With DFT-r2SCAN, we obtain for ThCr2Si2-type Pd2SrSb2 (I4/mmm) (r2SCAN-relaxed structure) a product ρλ of resistivity and mean free path (constant mean free path, along a) of 18.4 ×10⁻¹⁶ Ω m², a product ρλ of resistivity and mean free path (constant mean free path, along c) of 11.7 ×10⁻¹⁶ Ω m² and a product ρλ of resistivity and mean free path (constant mean free path, from the conductivity's mean over directions) of 15.5 ×10⁻¹⁶ Ω m².
With ωB97M-V/C-PCM//B3LYP-D4, we obtain for the reaction of the F⁻ anion with Si(OH)3–NHSi(CH3)3 (model compound for SiCN) that cleaves the Si–N linkage in water (3 additional explicit water molecules, 1 M etchant, associative mechanism) (remark: this method missed its lab check; ωB97M-V's Si-N barriers are far below those from measured etch rates) a Gibbs energy barrier at 25 °C (largest rise from the reactants or any minimum reached first) of 67.1 kJ/mol and a log10 of the Eyring rate per bond in s⁻¹ (25 °C, 1 mol/L of etchant) of 1.0.
Calculations on an In atom (bonded to 2 C, and to N of the surface) of intact adsorbed InMe3 on bare β-Si3N4 (0001) surface (surface coverage 0.67 nm⁻²) with r2SCAN ΔSCF on r2SCAN+rVV10 geometries (remark: not checked against measurements; the surface is metastable, as it has a lower form; partly dissociated, with a bond stretched by over 18%; at best metastable, as a reacted form is lower) yield a core-level In 3d5/2 binding-energy shift (relative to In bonded to 3 C in gaseous InMe3) of 0.41 eV, an initial-state part of the In 3d5/2 shift (relative to In bonded to 3 C in gaseous InMe3) of 1.67 eV and a final-state (screening) part of the In 3d5/2 shift (relative to In bonded to 3 C in gaseous InMe3) of -1.26 eV.
With PBE0-D3(BJ)//ωB97X-D3(BJ), we obtain for ion-pair production in the gas phase (e + IrClBr2 → IrClBr⁺ + Br⁻ + e) (remark: not checked against measurements; a ground state's spin is unsure) a thermochemical threshold energy at 0 K of 8.48 eV.
With r2SCAN+rVV10, we obtain for Hf0.5Zr0.5O2 with the monoclinic P21/c structure, Sm acceptors on 18.8% of the cation sublattice, O-site vacancies (4.69%) providing charge compensation (unstressed, disorder represented by a single Hf13Zr13Sm6O61 quasirandom cell) a density of 7.741 g/cm³ and an effective polar phonon frequency of 327 cm-1.
Calculations on single magnesium adatom on suspended monolayer GaS without defects with rev-vdW-DF2 on r2SCAN+rVV10 geometries (remark: the same calculation in r2SCAN+rVV10 missed its lab check) yield a binding energy (at its deepest site, against the free atom, positive if bound) of 0.17 eV and an energy relative to the free atom (at the transition state for passing through) of 1.91 eV.
Calculations on a Zn atom (neighbours O at 1.85, 1.90, 2.06 and 2.10 Å; nearest metal Zn at 2.93 Å) in amorphous InGaZnO4 with a low mass density of 5.24 g cm⁻³ (defect-free, melt-quenched sample 4) with HSE06 ΔSCF on r2SCAN geometries (remark: not checked against measurements; a learned potential made the glass) yield a core-level Zn 2p binding-energy shift (relative to its element's mean in the defect-free film) of -0.02 eV.
Calculations on oxygen interstitial (O_i) in amorphous Ga-Zn oxide with Ga:Zn = 5:1 (at a site where it rests at charge 0 as a peroxide ion, with O bonded to Ga at 1.90 Å, Ga at 2.23 Å, Zn at 2.36 Å, and O bonded to Ga at 1.96 Å, Ga at 2.08 Å) with DD-PBE0 (remark: a learned potential made the glass; not checked against measurements, and a related check on crystals missed; a single hole may be bound too weakly; one site in one model) yield a transition level below conduction band (0/-1) of 2.00 eV, a transition level below conduction band (-1/-2) of 2.75 eV, a transition level above valence band (0/-1) of 2.95 eV and a transition level above valence band (-1/-2) of 2.20 eV.
Calculations on gaseous Ta(SH)2 (name: bis(sulfanyl)tantalum) with B2GP-PLYP-D3(BJ)//ωB97X-D3(BJ) (remark: not checked against measurements; a ground state's spin is unsure) yield an anion vertical detachment energy of 1.58 eV.
With r2SCAN+rVV10, we obtain for Y,Ti-codoped m-Hf0.5Zr0.5O2 (P21/c), 12.5% Y and 6.25% Ti per cation site, compensating V_O on 3.12% of O sites (unstressed, disorder represented by a single Hf13Zr13Y4Ti2O62 quasirandom cell) a mean Born effective charge of Y of 3.98 e, a mean Born effective charge of Hf of 5.12 e, a mean Born effective charge of Zr of 5.20 e, a mean Born effective charge of Ti of 4.82 e and a mean Born effective charge of O of -2.58 e.
With r2SCAN+rVV10//rev-vdW-DF2, we obtain for splitting of chemisorbed TaCl3 into adsorbed TaCl2 and a chlorine adatom on Si-terminated TaSi2(10-12) (remark: this method puts whole depositions too far uphill; the surface itself rearranges) a reaction energy (each species adsorbed separately) of 0.01 eV.
Calculations on the gas-phase protolysis Ru(EtCp)(dmpd) + HCOOH → Ru(EtCp)(HCOO) + Hdmpd (Hdmpd: 2,4-dimethyl-1,3-pentadiene, dmpd: 2,4-dimethylpentadienyl) with ωB97X-D3(BJ) yield an activation entropy at 298 K and 1 bar (from separated reactants, singlet path) of -178.2 J/(mol K) and a zero-point contribution to the activation enthalpy (from separated reactants, singlet path) of -10.6 kJ/mol.
Calculations on the Ru_{i} defect in wurtzite gallium nitride (spin-polarized, total moment 1 μB at charge state +1 and 0 μB at charge state 0, not the lowest-energy structure but a metastable one at charge state +1) with DFT-HSE06 (remark: one charge is never the lowest (negative U); the spin is unsure) yield a mass-weighted displacement ΔQ between the charge states (+1/0) of 1.27 amu^½ Å and a largest displacement of an atom between the charge states (+1/0) of 0.10 Å.
Calculations on the formation of cyclo[CCHCHCHCH]* and H* from a chemisorbed Cp ligand on Ru(0001) with rev-vdW-DF2 yield a C-H distance in the transition state (breaking bond) of 1.68 Å, a magnitude of the transition state's imaginary frequency (rigid slab) of 866 cm-1, a net Bader charge on the adsorbate in the transition state of -0.49 e and a zero-point correction to the forward barrier of -0.17 eV.
Calculations on randomly located niobium vacancy defects (V_Nb) in tetragonal niobium trialuminide (I4/mmm) (D0₂₂ structure, 12.0 defects per 100 lattice sites, i.e. 48% of the Nb sublattice) with LDA on PBEsol geometries (remark: a cell changed shape, which a film might not allow) yield a density of states at the Fermi level of 0.38 states/(eV atom).
With transition-state theory on r2SCAN+rVV10, we obtain for bis(tert-butylimido)bis(dimethylamido)molybdenum adsorbed on a full inhibitor layer of bis(dimethylamino)dimethylsilane (bound by SiMe2(NMe2)2 → SiC4H12N* + C2H6N*; 1.3 per nm²) on clean tungsten (110) surface (1.48 nm² of surface per supercell) (remark: not checked against measurements; with estimated vibrations) a log10 of the rate constant of molecular desorption in s⁻¹ (150 °C) of 11.8.
With transition-state theory on rev-vdW-DF2//r2SCAN+rVV10, we obtain for the etch step (*C)3SiF + H(g) → (*C)2SiHF + *C• (H• breaking the Si-C back bond, from the Si side) on 4H-SiC(0001) with a single fluorine atom chemisorbed on each first-layer Si atom (simulation box with 0.98 nm² in-plane area) (remark: r2SCAN+rVV10 missed its lab check on barriers; a higher saddle may lie on the way; a lower path may exist; on the hexagonally stacked one of this polytype's two terraces; semilocal DFT tends to lower or remove radicals' barriers) a log10 of the rate of crossing the barrier in s⁻¹ (from the gas at 1 Torr, per free site, 25 °C) of -10.1, a log10 of the rate of crossing the barrier in s⁻¹ (from the gas at 1 Torr, per free site, 250 °C) of -3.7 and a log10 of the rate of crossing the barrier in s⁻¹ (from the gas at 1 Torr, per free site, 600 °C) of -0.3.
Calculations on the gas-phase ion-pair formation e⁻ + GaH2(NEtMe) → GaH2⁻ + NEtMe⁺ (rearranged) + e⁻ with PBE0-D3(BJ)//ωB97X-D3(BJ) (remark: not checked against measurements) yield a thermochemical threshold energy at 0 K of 7.41 eV.
Calculations on BH2* dissociation to BH* + H* at the (111) surface of iridium with non-spin-polarized r2SCAN+rVV10//rev-vdW-DF2 (remark: the same calculation in rev-vdW-DF2 missed its lab check; these minima needn't be the lowest) yield a forward barrier from the local minimum just before the transition state of 0.031 eV and a reverse barrier from the local minimum just after the transition state of 0.437 eV.
Calculations on the reaction COOH* → CO2* + H* on Si-terminated Mo3Si(110) with r2SCAN+rVV10//rev-vdW-DF2 (remark: not checked against measurements) yield a reaction energy (each species adsorbed separately) of 0.07 eV.
Calculations on a freestanding (0001)-oriented α-Al2O3 (corundum structure, R-3c) film 8 cation layers thick (orientation given for a 4.8 × 4.8 × 13.0 Å bulk cell, excess oxygen bound as peroxide, 1 O per 20 Å² cell on each surface) with r2SCAN+rVV10 (remark: not checked against measurements; rough) yield an energy of a triplet state above the singlet of 3.1 eV.
Calculations on a C atom (in CO; bonded to O, and to Co of the surface) of reacted W(CO)6 (split into C5O5W (on Co and Si) and CO (on Co)) on bare CoSi2(111), ending in a Si-Co-Si trilayer (coverage 0.91 per nm²) with RPBE ΔSCF on r2SCAN+rVV10 geometries (remark: its lab check passed, but had no case like this; other products may be lower) yield a core-level C 1s binding energy (from the Fermi level, calibrated to one measured line) of 285.83 eV.
With HSE06-D3(BJ)//r2SCAN+rVV10, we obtain for the etch step (*O)3Si(OH) + HF(g) → (*O)2SiF(OH) + *OH (HF breaking the Si-O back bond, with a neighbouring group of the surface as the proton's relay) on amorphous SiO2 surface with 1.4 free OH/nm² (at the Si atom initially coordinated to four O atoms at 1.62, 1.63, 1.65 and 1.66 Å, breaking the 1.63 Å bond, 1.45 nm² supercell) (remark: not checked against measurements; one patch of a glass that a learned potential made; one site of one small amorphous model; the surface is metastable, as it has a lower form) an adsorption energy before reaction (negative if bound) of -0.36 eV.
Calculations on OH-covered amorphous HfO2 (6.7 nm⁻²) at a HF coverage of 5.0 nm⁻² (periodic surface cell, 1.20 nm² in area) with RPBE//r2SCAN+rVV10 (remark: a rebuilt layer, which a real surface needn't reach; one patch of a glass that a learned potential made) yield a shift of the vacuum level from the unmodified surface (against the potential deep in the slab) of 0.57 eV.
Calculations on an isolated neutral Mg–As atom pair (energetically lowest electronic state obtained) with scalar-relativistic r2SCAN yield an energy of the next electron configuration found above the lowest (0.2 Å apart) of 0.17 eV, an energy of the next electron configuration found above the lowest (1.3 Å apart) of 0.94 eV, an energy of the next electron configuration found above the lowest (1.4 Å apart) of 0.53 eV, an energy of the next electron configuration found above the lowest (1.5 Å apart) of 0.11 eV, an energy of the next electron configuration found above the lowest (1.6 Å apart) of 0.29 eV and an energy of the next electron configuration found above the lowest (1.8 Å apart) of 0.98 eV.
With RPBE//rev-vdW-DF2, we obtain for dissociation of cyclo[C(CH2CH3)(SiCl)CHCHCHCH]* into cyclo[C(CH2CH3)(Si)CHCHCHCH]* and Cl* on the Ni-terminated (100) slab of δ-Ni2Si (b < a < c) an activation barrier from the adsorbed reactant of 0.49 eV.
With r2SCAN+SOC, we obtain for 1T-rhodium ditelluride (r2SCAN-relaxed structure) (remark: without dispersion, so weakly bound layers or chains may lie too far apart) a ballistic conductance per area (across the (0001) plane) of 0.394 ×10¹⁵ S/m², a ballistic conductance per area (across the (10-10) plane) of 0.536 ×10¹⁵ S/m², a ballistic conductance per area (across the (11-20) plane) of 0.541 ×10¹⁵ S/m² and a ballistic conductance per area (across the (10-11) plane) of 0.492 ×10¹⁵ S/m².
Calculations on SiMe3(NMe2) adsorbed on Si(111), with one CH3 on each top Si atom (molecular adsorption, coverage 0.87 nm⁻²) with r2SCAN+rVV10 yield a shortest nonbonded distance from adsorbate H to surface H of 2.32 Å.
Calculations on Nb(CH3)3Cl(ads) → Nb(CH3)2Cl(ads) + CH3(ads) on NbSi2(10-12) with Si termination with r2SCAN+rVV10//rev-vdW-DF2 (remark: the same calculation in rev-vdW-DF2 missed its lab check; the path may rise further; the barrier may be too low, as DFT didn't follow the whole path; only an estimate, as no saddle converged) yield an activation barrier from the adsorbed reactant of 0.06 eV.
With harmonic transition-state theory on optB88-vdW//rev-vdW-DF2, we obtain for the elementary step CH2CH* → CH2C* + H* at the Co/Si-terminated (100) surface of CoSi (remark: the same calculation in rev-vdW-DF2 missed its lab check on barriers) a log10 of the forward rate constant in s⁻¹ (200 °C) of 0.9, a log10 of the forward rate constant in s⁻¹ (300 °C) of 3.1, a log10 of the forward rate constant in s⁻¹ (400 °C) of 4.6 and a log10 of the backward rate constant in s⁻¹ (300 °C, per site at unit coverages) of 9.1.
With PW6B95-D3(BJ)//ωB97X-D3(BJ), we obtain for the pre-reaction complex of the gas-phase oxidative addition RhCl(PF3) + SiH2Cl2 → Rh(SiH2Cl)Cl2(PF3) (multiplicity = 3) (remark: not checked against measurements) an enthalpy at 298 K relative to the separated reactants of -64.0 kJ/mol.
With scalar-relativistic r2SCAN, we obtain for an isolated pair of neutral Cu and La atoms (lowest electronic state found, classical scattering by the repulsive part of the potential, by centre-of-mass energy) (remark: not checked against measurements) a momentum-transfer cross section (at 100 eV) of 4.25 Å², a momentum-transfer cross section (at 300 eV) of 2.76 Å², a momentum-transfer cross section (at 1000 eV) of 1.58 Å² and a momentum-transfer cross section (at 3000 eV) of 0.845 Å².